DFT results

## gaseous MoOBr3
PBE0-D3(BJ) results
distance from the Mo center to the coordinated Br atom: 2.392 Å
distance from the Mo center to the coordinated O atom: 1.641 Å
q_IAO(Mo) of the central atom: 1.23 e
Bader charge of the central Mo atom: 1.99 e

## TS of the ligand exchange MoO2Br2(g) + Zn(C2H5)2(g) → MoO2(C2H5)Br(g) + Zn(C2H5)Br(g), on the singlet potential energy surface
ωB97X-D3(BJ) results
Mo···Br separation in the bond undergoing cleavage: 2.44 Å
Mayer bond order for the Mo-Br bond being cleaved: 0.98
Zn···C separation in the bond undergoing cleavage: 1.99 Å
Mayer bond order for the Zn-C bond being cleaved: 0.88
r_Mo–C (forming bond): 3.01 Å
Mayer bond order of the incipient Mo···C bond: 0.17

## reactant complex of the gas-phase ligand exchange MoO2Br2 + Al(N(CH3)2)3 → MoO2(N(CH3)2)Br + Al(N(CH3)2)2Br, multiplicity: singlet
ωB97X-D3(BJ) results
Mo–Br separation for the bond that undergoes scission in the reaction: 2.47 Å
Mayer bond order of the reaction's scissile Mo–Br bond: 1.03
Al–N separation for the bond that undergoes scission in the reaction: 1.98 Å
Mayer bond order of the reaction's scissile Al–N bond: 0.54
d(Mo–N) for the bond formed by the reaction: 2.16 Å
Mo-N Mayer bond order (bond formed by the reaction): 0.65

## gas-phase reaction MoO2Br2 + C6H5OH → MoO2(OC6H5)Br + HBr, second reactant: a molecular model of a phenolic hydroxyl; surface modeled: an oxidised carbon mask, or a resist
ωB97X-D3(BJ) results
first reactant's reacting Mo–Br bond length: 2.38 Å
Mayer bond index for the Mo-Br bond that reacts in the first reactant: 1.03
atomic charge of Mo in the first reactant from Hirshfeld population analysis: 0.83 e
reacting H-O bond distance in reactant 2: 0.96 Å
Mayer bond order of the reacting H-O bond in the second reactant: 0.96

## vapor-phase ligand metathesis of MoO2Br2 with SiH2I2 giving MoO2BrI and SiH2BrI
ωB97X-D3(BJ) results
first reactant's reacting Mo–Br bond length: 2.38 Å
Mayer bond index for the Mo-Br bond that reacts in the first reactant: 1.03
atomic charge of Mo in the first reactant from Hirshfeld population analysis: 0.83 e
reacting Si-I bond distance in reactant 2: 2.41 Å
Mayer bond order of the reacting Si-I bond in the second reactant: 1.18
charge on the silicon centre in the second reactant by Hirshfeld partitioning: 0.24 e

## transition state of the gas-phase reaction MoO2Br2 + cyclo[NHSiH2NHSiH2] → MoO2(cyclo[NSiH2NHSiH2])Br + HBr, singlet path; second reactant: a molecular model of a silazane ring of two Si; surface modeled: silicon nitride
ωB97X-D3(BJ) results
Mo···Br separation in the bond undergoing cleavage: 3.21 Å
Mayer bond order for the Mo-Br bond being cleaved: 0.30
H···N separation in the bond undergoing cleavage: 1.39 Å
Mayer bond order for the H-N bond being cleaved: 0.25
r_Mo–N (forming bond): 1.99 Å
Mayer bond order of the incipient Mo···N bond: 0.77

## post-reaction complex of the abstraction MoO2Br2 + CH3 → MoO2Br + CH3Br in the gas phase, doublet state
ωB97X-D3(BJ) results
Mo–Br separation for the bond that undergoes scission in the reaction: 2.57 Å
Mayer bond order of the reaction's scissile Mo–Br bond: 0.52
d(C–Br) for the bond formed by the reaction: 1.94 Å
C-Br Mayer bond order (bond formed by the reaction): 0.95

## the reactant complex of the gas-phase abstraction MoO2Br2 + SiCl3 → MoO2Br + SiBrCl3, doublet
ωB97X-D3(BJ) results
Mo–Br separation for the bond that undergoes scission in the reaction: 2.44 Å
Mayer bond order of the reaction's scissile Mo–Br bond: 0.96
d(Si–Br) for the bond formed by the reaction: 3.07 Å
Si-Br Mayer bond order (bond formed by the reaction): 0.13